{"compound": "YBiO", "space_group": "P2/m", "method": "r2SCAN+rVV10", "density ρ [g cm⁻³]": 7.86, "energy relative to the most stable decomposition products [meV/atom]": 44, "atomisation energy per atom [eV/atom]": 5.69, "electronic DOS g(E_F) [per eV per atom]": 0.20}
{"compound": "Ba3MoS6", "space_group": "P-1", "method": "DFT-r2SCAN", "density ρ [g cm⁻³]": 3.62, "energy relative to the most stable decomposition products [meV/atom]": 206, "atomisation energy per atom [eV/atom]": 4.51}
{"compound": "LiNbO3-type magnesium metasilicate", "expt.": "MgSiO3 (enstatite, Pbca): density = 3.19 g/cm³ (initial density before shock)", "method": "DFT-r2SCAN", "density ρ [g cm⁻³]": 3.99, "atomisation energy per atom [eV/atom]": 5.83}
{"compound": "Ti7Tc3O20", "space_group": "I41md", "method": "r2SCAN+U", "density ρ [g cm⁻³]": 4.93, "energy relative to the most stable decomposition products [meV/atom]": 9}